r2SCAN ΔSCF on r2SCAN+rVV10 geometries predicts that a C atom (in C8H21N2Si; bonded to 2 H, N and C; one of 4 alike) of reacted SiH2(NEt2)2 (split into C8H21N2Si (on Cu and O) and H (on Cu)) on clean Cu₂O(111) surface (surface coverage 0.81 nm⁻²) (remark: its lab check passed, but had no case like this; another termination may be more stable; the surface is metastable, as it has a lower form; includes a rearrangement of the slab; other products may be lower) has a C 1s core ionization energy (relative to the vacuum level of the surface with no adsorbate, calibrated using one experimental peak) of 291.66 eV.
PBEsol ΔSCF on r2SCAN+rVV10 geometries gives a C atom (in C2H3O2; bonded to 2 O and C) of reacted acetic acid (split into C2H3O2 (on Hf) and H (on O)) on bare a-HfO₂ (surface coverage 0.84 nm⁻²) (remark: its lab check passed, but had no case like this; one small patch, and a learned potential made the glass; other products may be lower; less sure, as electrons probably drifted into a level that the hole pulls down) a C 1s core ionization energy (relative to the vacuum level of the surface with no adsorbate, calibrated using one experimental peak) of 293.82 eV.
PBEsol ΔSCF on r2SCAN+rVV10 geometries predicts that a C atom (in a molecule with no bond to the surface; bonded to H and 2 C; one of 4 alike) of intact adsorbed benzotriazole on hydroxylated α-Al₂O₃ (0001) facet with bridge-bonded OH at a surface concentration of 15.3/nm² (surface coverage 0.73 nm⁻²) (remark: its lab check passed, but had no case like this) has a C 1s core ionization energy (relative to the vacuum level of the surface with no adsorbate, calibrated using one experimental peak) of 289.58 eV.
r2SCAN ΔSCF on r2SCAN+rVV10 geometries predicts that a C atom (bonded to H and 2 C, and to Si of the surface) of intact adsorbed RuCp2 on pristine (001) facet of C54-type TiSi₂ (surface coverage 0.64 nm⁻²) (remark: its lab check passed, but had no case like this; the thin slab distorts; the surface is metastable, as it has a lower form; partly dissociated, with a bond stretched by over 18%; a bond of the surface opens) has a C 1s core-level binding energy relative to EF (calibrated against one experimental peak) of 284.18 eV.
r2SCAN ΔSCF on r2SCAN+rVV10 geometries predicts that a surface C atom (bonded to H and 3 Si; level with the adsorbate-free surface's top heavy atom) beside reacted EtSH (split into C2H5S (on Si) and H (on C)) on clean 4H-SiC (112̄0) (surface coverage 0.93 nm⁻²) (remark: its lab check passed, but had no case like this; other products may be lower) has a C 1s core ionization energy (relative to the vacuum level of the surface with no adsorbate, calibrated using one experimental peak) of 288.52 eV, a ΔEB(C 1s) relative to the substrate line of 0.71 eV, an initial-state contribution to the C 1s core-level shift relative to the substrate peak of 0.36 eV and a ΔBE_final(C 1s) vs. substrate peak of 0.35 eV.
RPBE ΔSCF on r2SCAN+rVV10 geometries predicts that a C atom (bonded to H and 2 C, and to 2 Co of the surface) of intact adsorbed MgCp2 on adsorbate-free Co (0001) facet (surface coverage 1.19 nm⁻²) (remark: its lab check passed, but had no case like this; partly dissociated, with a bond stretched by over 18%; at best metastable, as a reacted form is lower) has a C 1s core-level binding energy relative to EF (calibrated against one experimental peak) of 284.64 eV.
HSE06 ΔSCF on r2SCAN+rVV10 geometries predicts that a C atom (bonded to H, C and N; one of 2 alike) of intact adsorbed 1,3-dimethylimidazol-2-ylidene on hydroxyl-covered monoclinic ZrO₂(1̄11) with a bridging OH density of 4.5 × 10¹⁴ cm⁻² (surface coverage 0.75 nm⁻²) (remark: its lab check passed, but had no case like this; a bond of the surface opens) has a C 1s core ionization energy (relative to the vacuum level of the surface with no adsorbate, calibrated using one experimental peak) of 290.95 eV.
RPBE ΔSCF on r2SCAN+rVV10 geometries predicts that a C atom (bonded to 3 H and N; one of 4 alike) of intact adsorbed Zr(NEtMe)4 on adsorbate-free Mo (110) facet (surface coverage 0.65 nm⁻²) (remark: its lab check passed, but had no case like this) has a C 1s core-level binding energy relative to EF (calibrated against one experimental peak) of 285.51 eV.
HSE06 ΔSCF on r2SCAN+rVV10 geometries gives a C atom (in C2H2; bonded to H and C, and to Si of the surface) of reacted C2H2 (inserted into a surface Ge-Si bond) on Si₀.₅Ge₀.₅(100)-(2×1):H with one H per dimer atom (surface coverage 0.82 nm⁻²) (remark: one random arrangement of the alloy; other products may be lower; less sure, as electrons probably drifted into a level that the hole pulls down) a C 1s core ionization energy (relative to the vacuum level of the surface with no adsorbate, calibrated using one experimental peak) of 288.45 eV.
PBEsol ΔSCF on r2SCAN+rVV10 geometries gives a C atom (bonded to H and 2 C; one of 4 alike) of intact adsorbed benzotriazole on bare cubic TaN(100), distorted (coverage 0.65 per nm²) (remark: its lab check passed, but had no case like this; the thin slab distorts; the surface is metastable, as it has a lower form; the slab is probably too thin, so it may be 0.4 eV off) a C 1s core-level binding energy relative to EF (calibrated against one experimental peak) of 284.88 eV.
r2SCAN ΔSCF on r2SCAN+rVV10 geometries gives a C atom (in C2H5Cl3W; bonded to 2 H, C and W) of the adsorbed product of the step O-WCl4* + BEt3 → O-WEtCl3* + BEt2Cl (earlier: WCl5 binds at O-H and loses Cl as HCl) on α-cristobalite SiO2(101) with 4.9 single silanols per nm² (coverage 0.61 per nm²) (remark: its lab check passed, but had no case like this; the product may have lower forms) a C 1s core ionization energy (relative to the vacuum level of the surface with no adsorbate, calibrated using one experimental peak) of 289.80 eV.
r2SCAN ΔSCF on r2SCAN+rVV10 geometries gives a C atom (bonded to H and 2 C, and to Al and Ru of the surface; one of 2 alike) of intact adsorbed RuCp2 on clean RuAl(110) surface (surface coverage 1.00 nm⁻²) (remark: its lab check passed, but had no case like this; partly dissociated, with a bond stretched by over 18%; at best metastable, as a reacted form is lower) a C 1s core-level binding energy relative to EF (calibrated against one experimental peak) of 284.40 eV.
PBEsol ΔSCF on r2SCAN+rVV10 geometries gives a C atom (in C8H10O2Ru; bonded to O and Ru, and to Pt of the surface; one of 2 alike) of the adsorbed product of the step Ru(dmbd)(CO)3 → Ru(dmbd)(CO)2* + CO* (dmbd = 2,3-dimethylbutadiene) on Pt(111), with a quarter layer of O in fcc hollows (2×2) (coverage 0.94 per nm²) (remark: its lab check passed, but had no case like this; the program warned about the relaxation's electronic state; the product may have lower forms) a C 1s core-level binding energy relative to EF (calibrated against one experimental peak) of 285.72 eV.
PBEsol ΔSCF on r2SCAN+rVV10 geometries gives a C atom (in C2H6N; bonded to 2 H and N, and to N of the surface) of reacted Sn(NMe2)4 (split into C4H12N2Sn (on Al and N), C2H6N (on Al and N) and C2H6N (on Al)) on bare AlN(10-10) (coverage 0.59 per nm²) (remark: its lab check passed, but had no case like this; other products may be lower) a C 1s core ionization energy (relative to the vacuum level of the surface with no adsorbate, calibrated using one experimental peak) of 291.67 eV.
r2SCAN ΔSCF on r2SCAN+rVV10 geometries gives a C atom (in C5H7O2, which has no bond to the surface; bonded to 3 H and C; one of 2 alike) of reacted acetylacetone (enol) (split into C5H7O2 (with no bond to the surface) and H (on N)) on NH₂/H-terminated GaN(101̄0) (one NH₂ on each top-layer Ga, one H on each top-layer N) (surface coverage 1.01 nm⁻²) (remark: its lab check passed, but had no case like this; other products may be lower) a C 1s core ionization energy (relative to the vacuum level of the surface with no adsorbate, calibrated using one experimental peak) of 289.33 eV.
r2SCAN ΔSCF on r2SCAN+rVV10 geometries predicts that a C atom (bonded to 3 H and C; 2.7 Å above the adsorbate-free surface's top heavy atom) of intact adsorbed GaEt3 on β-Si3N4(0001) with 6.0 OH and 6.0 NH per nm² (coverage 0.67 per nm²) (remark: its lab check passed, but had no case like this; the surface is metastable, as it has a lower form) has a C 1s core ionization energy (relative to the vacuum level of the surface with no adsorbate, calibrated using one experimental peak) of 289.29 eV.
r2SCAN ΔSCF on r2SCAN+rVV10 geometries predicts that a C atom (bonded to O and 3 C) of intact adsorbed tBuOH on bare Cu(111) (coverage 1.14 per nm²) (remark: its lab check passed, but had no case like this; the hole is probably overscreened in this small cell) has a C 1s core-level binding energy relative to EF (calibrated against one experimental peak) of 286.93 eV.
PBEsol ΔSCF on r2SCAN+rVV10 geometries gives a C atom (in CH3; bonded to 3 H, and to 3 W of the surface) of the adsorbed product of the step AlMe3 → AlMe2* + Me* on O-covered W(110) (0.50 ML, threefold sites, 2×1) (surface coverage 0.88 nm⁻²) (remark: its lab check passed, but had no case like this; the product may have lower forms) a C 1s core-level binding energy relative to EF (calibrated against one experimental peak) of 284.02 eV.
HSE06 ΔSCF on r2SCAN+rVV10 geometries predicts that a C atom (in C2H4; bonded to 2 H and C, and to Si of the surface) of reacted C2H4 (turned into C3H7 (with CH3 from the slab, on Si)) on Si(111) slab with every first-layer Si terminated by a single CH₃ (surface coverage 0.87 nm⁻²) (remark: other products may be lower) has a C 1s core ionization energy (relative to the vacuum level of the surface with no adsorbate, calibrated using one experimental peak) of 288.04 eV.
PBEsol ΔSCF on r2SCAN+rVV10 geometries predicts that a C atom (in C4H10AlO; bonded to H, O and 2 C) of reacted AlMe2(OiPr) (split into C4H10AlO (on Ga and O) and CH3 (on Ga)) on bare β-Ga2O3(010) (coverage 0.73 per nm²) (remark: its lab check passed, but had no case like this; the surface is metastable, as it has a lower form; other products may be lower) has a C 1s core ionization energy (relative to the vacuum level of the surface with no adsorbate, calibrated using one experimental peak) of 291.93 eV.
PBEsol ΔSCF on r2SCAN+rVV10 geometries predicts that a C atom (bonded to 2 H, C and Si) of intact adsorbed (3-aminopropyl)triethoxysilane on Ru(0001) fully covered with fcc-site H (surface coverage 0.63 nm⁻²) (remark: its lab check passed, but had no case like this; at best metastable, as a reacted form is lower; the hole is probably overscreened in this small cell) has a C 1s core-level binding energy relative to EF (calibrated against one experimental peak) of 284.63 eV.
r2SCAN ΔSCF on r2SCAN+rVV10 geometries gives a C atom (in C3H9Si; bonded to 3 H and Si; one of 3 alike) of the adsorbed product of the step SiMe3(NHSiMe3) → SiMe3* + NHSiMe3* on clean TiN(100) surface (surface coverage 0.86 nm⁻²) (remark: its lab check passed, but had no case like this; the program warned about the relaxation's electronic state; the product may have lower forms; the hole is probably overscreened in this small cell) a C 1s core-level binding energy relative to EF (calibrated against one experimental peak) of 285.40 eV.
r2SCAN ΔSCF on r2SCAN+rVV10 geometries gives a C atom (bonded to H and 2 C; one of 6 alike) of intact adsorbed MgCp2 on bare TiO₂ anatase (101) surface (surface coverage 0.86 nm⁻²) (remark: its lab check passed, but had no case like this; partly dissociated, with a bond stretched by over 18%) a C 1s core ionization energy (relative to the vacuum level of the surface with no adsorbate, calibrated using one experimental peak) of 288.79 eV.
HSE06 ΔSCF on r2SCAN+rVV10 geometries predicts that a C atom (bonded to H, O and 2 C) of intact adsorbed iPrOH on fluorinated wurtzite ZnO(10-10), with 11.9 F per nm² (coverage 0.75 per nm²) (remark: its lab check passed, but had no case like this; the surface is metastable, as it has a lower form; a bond of the surface opens) has a C 1s core ionization energy (relative to the vacuum level of the surface with no adsorbate, calibrated using one experimental peak) of 293.43 eV.